MgNiSi (P4/nmm, #129) | r2SCAN+rVV10 | electronic density of states near the Fermi level (within about 0.4 eV): 0.511 states/eV per atom
InAl8 (I4/mmm), neutral In-on-Al antisite (next to 11 Al and 1 In), 27-atom cell | hybrid DFT (HSE06) (remark: doubtful) | electronic density of states near the Fermi level (within about 0.4 eV): 0.390 states/eV per atom
Ni6AgCu (P-1, #2) | DFT (r2SCAN) | electronic density of states near the Fermi level (within about 0.4 eV): 0.998 states/eV per atom | spin polarization near EF: -68.54 % | largest local spin magnetic moment μ_spin: 0.743 Bohr magnetons
La2Zn2In3 (P21/m, #11), neutral missing La atom (12-fold site), cell size N_atoms = 28 | DFT-PBEsol | electronic density of states near the Fermi level (within about 0.4 eV): 0.638 states/eV per atom
Zr3Nb2MoN6 (P-6m2, #187), neutral missing Mo atom, cell size N_atoms = 48 | r2SCAN+SOC | electronic density of states near the Fermi level (within about 0.4 eV): 0.407 states/eV per atom
Cu3Au-type VIr3, substitutional Cd impurity at the vanadium site, site fraction 1/8 | DFT (r2SCAN) | electronic density of states near the Fermi level (within about 0.4 eV): 0.601 states/eV per atom
L12-ordered Fe3Pt | HISS | electronic density of states near the Fermi level (within about 0.4 eV): 0.634 states/eV per atom | spin polarization near EF: -72.24 % | largest local spin magnetic moment μ_spin: 3.343 Bohr magnetons; vs lab value: ordered moment 2.7 μB (ordered fcc, for Fe)
Cu8Al3 (C2/m, #12) | DFT (LDA) | electronic density of states near the Fermi level (within about 0.4 eV): 0.269 states/eV per atom